A 2D slab of I2La2Pb (No. 164) (2 layers thick) was studied in optB86b-vdW, where its IP equals 4.44 eV.

Within r2SCAN+D3(BJ), the (11-20) As4Ga4InN surface (No. 160) (7.8 Å slab) is found to have an IP of 5.32 eV.

Within r²SCAN, the (010) Ba2CaMoO6 surface (No. 12) (11.7 Å slab) is found to have an IP of 5.16 eV.

Within PBEsol+D3, the (110) AuC2Na surface (No. 123) (13.1 Å slab) is found to have an IP of 5.58 eV.

A 2D slab of Br2LuS2Sc (No. 25) (2 layers thick) was studied in MS-B86bl (remark: doubtful), where its IP equals 6.81 eV.

The (110) surface of CaHe2ZrF6 (Fm-3m) (9.0 Å film) was studied in PBEsol, where its IP equals 8.34 eV.

the (110) pyrite-type N2Si surface (9.4 Å slab) was studied in rSCAN, where its IP equals 5.85 eV.

Within PBEsol, the (100) surface of In5Cl3I2 (C2/m) (12.7 Å film) is found to have an IP of 5.00 eV.